DFT results

## dissociation of Ru(acac)2* into Ru(acac)* and acac* on the Ru(10-15) surface, acac: acetylacetonate
r2SCAN+rVV10//rev-vdW-DF2 results
remark: this method puts whole depositions too far uphill
energy change of the surface reaction, each species adsorbed on its own: -0.59 eV

## the reaction C2H5* → CH3CH* + H* on Mo(321)
rev-vdW-DF2 results
remark: not checked against measurements
energy change of the surface reaction, each species adsorbed on its own: -0.06 eV